Computed values

NiAu3 in P4/mmm, -3% biaxial strain in the (001) plane | MACE-MPA-0 (machine-learned potential) | V/N: 16.1 Å3/atom
Cr1 Fe1 V4 in P4/mmm, tetragonal, +2% biaxial strain in the (001) plane, other dimensions held | r²SCAN | calculated E_g: 0.00 eV